DFT results

diamond cubic Si (Fd$\bar{3}$m, no. 227), $\mathrm{Zn_{Si}}$-$\mathrm{Cu_{i}}$ associate, charge +1, spin 1, about C3v symmetry, nucleus: Si with 4 Si at 2.35 to 2.37 Å, 2.35 Å from the atom with the most spin, mean of 6 alike by PBEsol on HSE06 geometries (remark: the ground state is unsure; probably depends on the cell's size) -> atomic spin population (Voronoi partitioning) 0.028 electrons